{"formula": "BAs (F-43m) with Zn on 6.25% of the B sites (2.3×10²¹ cm⁻³)", "case": "periodic array of neutral dopants, at the undoped r2SCAN lattice, no spin-orbit coupling", "xc": "r2SCAN meta-GGA", "remark": "not checked against measurements", "Fermi-surface spectral weight of the unfolded band [%]": 64, "site-projected band weight on Zn (Fermi surface) [%]": 9.4, "replaced-atom character of the undoped band at the Fermi surface [%]": 2.8}
{"formula": "a-Ga-Zn-O (cation ratio Ga:Zn = 1:2)", "case": "O atom (neighbours Ga at 1.95 Å (which has 4 O), Ga at 1.95 Å (4 O), Ga at 1.97 Å (3 O), Zn at 2.20 Å (4 O); 2.59 Å from the defect) at an O vacancy (charge 0; the missing O was bonded to 2 Ga and 2 Zn; nearest metals Ga at 1.6 Å, Ga at 1.7 Å, Zn at 2.6 Å, Zn at 2.8 Å and Zn at 3.3 Å), broadened by 1 eV, energy scale aligned to the experimental peak of ZnO", "xc": "r²SCAN with a full core hole", "remark": "not checked against measurements; a learned potential made the glass; includes a lasting rearrangement of the glass", "O K-edge XAS cross section at the maximum of the sole peak [Mb]": 1.53}
{"formula": "trigonal yttrium oxyfluoride", "case": "point defect Sr(Y)", "xc": "r2SCAN meta-GGA", "strontium Bader net charge at a total defect charge of +1 [e]": 1.65, "strontium Bader net charge at a total defect charge of -1 [e]": 1.63}
{"formula": "bare α-Al2O3(1-102) slab", "case": "ordered monolayer of the carboxylic acid C9H18O2 (R-COOH → RCOO* + H*, R = octyl, H* on a surface anion), 4.11 molecules per square nanometre, with 1 in the computational cell", "xc": "r²SCAN+rVV10 on rev-vdW-DF2 geometries", "remark": "this kind of calculation missed its lab check; such changes were mostly too negative", "work function shift ΔΦ on coating (vacuum-level step, excluding band bending) [eV]": -1.44}
{"formula": "CH3CH2OH* → CH3CH2O* + H* on Ir(111) precovered with 2.9 PF3/nm²", "case": "slab cell with a surface area of 1.03 nm²", "xc": "harmonic transition-state theory on rev-vdW-DF2", "remark": "this method missed its lab check on clean surfaces' barriers", "log10(k1/s⁻¹), forward step, T = 200 °C": 7.1, "log10(k1/s⁻¹), forward step, T = 300 °C": 8.0, "log10(k1/s⁻¹), forward step, T = 400 °C": 8.7, "log10 of the site-normalized backward rate constant in s⁻¹ at unit coverages, 300 °C": 9.3}
{"formula": "a-InGaZnO (In:Ga:Zn = 10:1:1)", "case": "Ga atom (bonded to 4 O at 1.80 to 1.90 Å), defect-free quenched configuration #6", "xc": "r²SCAN with semicore states", "remark": "such values missed their lab check; a learned potential made the glass; the sign means little, as η is near 1", "C_Q(⁷¹Ga) [MHz]": 12.9}
{"formula": "reaction Ru(Me-amd)2(CO)2(g) + 1/2 O2(g) → Ru(s) + 2 CH3NC(CH3)NCH2(g) + 2 CO(g) + H2O(g)", "case": "Me-amd: N,N'-dimethylacetamidinate", "xc": "RPBE//rev-vdW-DF2", "remark": "this method missed its lab check, putting depositions too far uphill", "reaction energy from total electronic energies [eV]": 1.40, "Gibbs free energy of reaction at 200 °C and 1 bar partial pressure of each gas [eV]": -1.43, "Gibbs free energy of reaction at 300 °C and 1 bar partial pressure of each gas [eV]": -1.96, "Gibbs free energy of reaction at 400 °C and 1 bar partial pressure of each gas [eV]": -2.49}
{"formula": "wurtzite GaN alloyed with Ca and Zr at 16.7% and 16.7% of the cation sites, respectively", "case": "(0001) layer biaxially strained by 0%, one Ga32Ca8Zr8N48 quasirandom cell, no configurational averaging", "xc": "r²SCAN+rVV10", "volume per cation [Å^3]": 25.80, "c/a": 1.577, "mean wurtzite u value": 0.3861, "mean in-plane stress (tensile positive) [GPa]": 0.0}